amorphous As16Se53Te31
functional: r2SCAN with HSE06's shift
theoretical Tauc gap: 1.159 eV
refractive index at 1550 nm: 3.158

amorphous In13Te87
functional: r2SCAN with HSE06's shift
theoretical Tauc gap: 0.749 eV

glassy Sb<sub>0.15</sub>Se<sub>0.85</sub>
functional: r2SCAN with HSE06's shift
theoretical Tauc gap: 1.522 eV
refractive index at 1550 nm: 2.784

glassy In<sub>0.13</sub>Ge<sub>0.37</sub>Se<sub>0.5</sub>
functional: r2SCAN with HSE06's shift
remark: a learned potential made the glass; this method failed a lab check: Tauc gap, between like materials
theoretical Tauc gap: 0.633 eV

amorphous B65La23Si12 oxynitride with 10% N
functional: r2SCAN+U with HSE06's shift
remark: a learned potential made the glass
theoretical Tauc gap: 5.405 eV
refractive index at 633 nm: 1.728

glassy Ge<sub>0.39</sub>Sb<sub>0.27</sub>Te<sub>0.34</sub>
functional: r2SCAN with HSE06's shift
remark: a learned potential made the glass; this method failed a lab check: Tauc gap, between like materials
theoretical Tauc gap: 0.221 eV

glassy Ge<sub>0.08</sub>Sb<sub>0.22</sub>Te<sub>0.7</sub>
functional: r2SCAN with HSE06's shift
remark: a learned potential made the glass; this method failed a lab check: Tauc gap, between like materials
theoretical Tauc gap: 0.520 eV

glassy As<sub>0.22</sub>Sb<sub>0.39</sub>Te<sub>0.39</sub>
functional: r2SCAN with HSE06's shift
remark: a learned potential made the glass; this method failed a lab check: Tauc gap, between like materials
theoretical Tauc gap: 0.513 eV

amorphous Ge28Te72
functional: r2SCAN with HSE06's shift
remark: a learned potential made the glass; this method failed a lab check: Tauc gap, between like materials
theoretical Tauc gap: 0.588 eV

glassy As<sub>0.41</sub>Te<sub>0.59</sub>
functional: r2SCAN with HSE06's shift
theoretical Tauc gap: 0.813 eV
refractive index at 1550 nm: 4.031

amorphous Al80La15Ca5 oxide
functional: r2SCAN+U with HSE06's shift
remark: a learned potential made the glass
theoretical Tauc gap: 5.828 eV
refractive index at 633 nm: 1.752

glassy Ge<sub>0.39</sub>Sb<sub>0.22</sub>Te<sub>0.39</sub>
functional: r2SCAN with HSE06's shift
remark: a learned potential made the glass; this method failed a lab check: Tauc gap, between like materials
theoretical Tauc gap: 0.385 eV

glassy silicon lanthanum oxynitride (La/(Si+La) = 0.05, N/(N+O) = 0.79)
functional: r2SCAN+U with HSE06's shift
remark: a learned potential made the glass
theoretical Tauc gap: 4.731 eV
refractive index at 633 nm: 1.978

glassy Sb<sub>0.37</sub>S<sub>0.63</sub>
functional: r2SCAN with HSE06's shift
theoretical Tauc gap: 1.941 eV
refractive index at 1550 nm: 2.664

glassy Ge<sub>0.1</sub>Te<sub>0.63</sub>Se<sub>0.27</sub>
functional: r2SCAN with HSE06's shift
remark: a learned potential made the glass; this method failed a lab check: Tauc gap, between like materials
theoretical Tauc gap: 0.771 eV

glassy Sb<sub>0.23</sub>Se<sub>0.51</sub>S<sub>0.26</sub>
functional: r2SCAN with HSE06's shift
theoretical Tauc gap: 1.658 eV
refractive index at 1550 nm: 2.712

glassy Ge<sub>0.43</sub>Sb<sub>0.18</sub>Te<sub>0.39</sub>
functional: r2SCAN with HSE06's shift
remark: a learned potential made the glass; this method failed a lab check: Tauc gap, between like materials
theoretical Tauc gap: 0.306 eV

glassy As<sub>0.07</sub>Sb<sub>0.09</sub>Se<sub>0.84</sub>
functional: r2SCAN with HSE06's shift
theoretical Tauc gap: 1.554 eV
refractive index at 1550 nm: 2.729

amorphous Sb16Se49S30Te5
functional: r2SCAN with HSE06's shift
theoretical Tauc gap: 1.492 eV
refractive index at 1550 nm: 2.727

glassy As<sub>0.16</sub>Sb<sub>0.16</sub>Se<sub>0.15</sub>S<sub>0.53</sub>
functional: r2SCAN with HSE06's shift
theoretical Tauc gap: 1.889 eV
refractive index at 1550 nm: 2.544

glassy silicon lanthanum oxynitride (La/(Si+La) = 0.21, N/(N+O) = 0.54)
functional: r2SCAN+U with HSE06's shift
remark: a learned potential made the glass
theoretical Tauc gap: 4.672 eV
refractive index at 633 nm: 1.918

glassy Ge<sub>0.05</sub>Te<sub>0.59</sub>Se<sub>0.36</sub>
functional: r2SCAN with HSE06's shift
theoretical Tauc gap: 0.956 eV
refractive index at 1550 nm: 3.600

glassy Ga<sub>0.12</sub>Te<sub>0.88</sub>
functional: r2SCAN with HSE06's shift
theoretical Tauc gap: 0.636 eV

glassy Ge-Te (50 at.% Te, balance Ge)
functional: r2SCAN with HSE06's shift
remark: a learned potential made the glass; this method failed a lab check: Tauc gap, between like materials
theoretical Tauc gap: 0.384 eV